First-principles data

We ran DFT-r2SCAN on CoSmC2 (space group Amm2) and found that its free-carrier plasma frequency is 2.1 eV, its root mean square electron velocity on the Fermi surface is 0.26 ×10⁶ m/s, its ħω_ln is 30 meV, its root-mean-square phonon energy ħω_2 weighted by electron–phonon coupling is 44 meV, its EPC constant λ × second moment of the phonon energy ⟨ω²⟩ is 500 meV² and its energy below which phonons contribute 50% of the EPC constant λ is 28 meV.
We ran r²SCAN+U on BaCrAs2O8 (space group C2/m) (300 K) and found that its median speed of heat-carrying phonons along the lowest-κ direction is 1.8 km s⁻¹ and its median lifetime of heat-carrying phonons along the direction of lowest thermal conductivity is 5.1 ps.